Simulation summary

[DFT-r2SCAN] Sn₂Ir₂Mg in P-3m1, biaxial ε∥ = -1.5%, (11-20) plane (remark: without LO-TO splitting): top zone-centre optical mode = 316 cm-1